compound, system, method, remark, "Arrhenius activation energy E_a with the adsorbed state as initial state, T = 250 °C [eV]", log10 of the rate constant from the adsorbed state in s⁻¹ at 250 °C, log10 of the reaction probability per surface collision at 250 °C
non-crystalline SiO2 with 4.1 surface OH groups per square nanometer, "reaction [C2H2N3]* + HfCp(NMe2)3 → NMe2* + [C2H2N3]Hf(C5H5)(NMe2)2 (HfCp(NMe2)3 = (cyclopentadienyl)tris(dimethylamido)hafnium) at a full inhibitor layer of 1,2,4-triazole (bound by triazole + OH* → C2H2N3* + H2O; 3.4 per nm²), 1.45 nm² cell, gas at 10 Pa", transition-state theory on rev-vdW-DF2//r²SCAN+rVV10, not checked against measurements; a higher saddle may lie on the way; an unconfirmed saddle; one patch of a glass that a learned potential made; the slab has a lower form; with estimated vibrations, 0.41, 7.2, -5.4